Simulation summary

Within PBEsol+D3, the (100) surface of SrAu2SiSe4 [I222] (6.6 Å film) is found to have an ionisation energy of 5.60 eV.

A (100) film of Mg3Hf2TiN6 (about 13 Å thick (on the ordered crystal's own axes), with Zn for the outermost Mg) was studied in MS0, where its ionisation energy equals 4.15 eV.

A (010) slab of monoclinic BeZnS2 [Cm] (5.4 Å thick) was studied in r²SCAN+D4, where its ionisation energy equals 6.52 eV.

A (110) slab of monoclinic Rb2CdZn2O4 [C2/m] (9.8 Å thick) was studied in GAM, where its ionisation energy equals 3.99 eV.

A (010) slab of monoclinic In3P2As [Cc] (12.6 Å thick) was studied in DFT (r2SCAN), where its ionisation energy equals 5.30 eV.

Within DFT (LDA), a 2D sheet of monoclinic Sn2GeS2Se4 [C2/m] (1 layer thick) is found to have an ionisation energy of 6.10 eV.

Within rVV10, a sheet of Nb2Sn3S10 [C2/m] (1 layer) is found to have an ionisation energy of 6.09 eV.

Within optB88-vdW, a sheet of MnPt3O8 [R-3m] (1 layer) (remark: not the ground state) is found to have an ionisation energy of 7.21 eV.